Within r2SCAN, the potassium thallium actinium oxide K₃TlAc₂O₆ (space group C2/m) is found to have an electron effective mass along a direction 2° from [100] of 0.51 m_0, an electron effective mass along b of 0.53 m_0 and an electron effective mass at 2° from the normal to the ab plane of 0.64 m_0.
the erbium nickel phosphide Er₂Ni₁₂P₇ (space group P-6) was studied in r2SCAN, where its ε′(633 nm) equals -0.10 and its imaginary part of the dielectric function at 633 nm equals 14.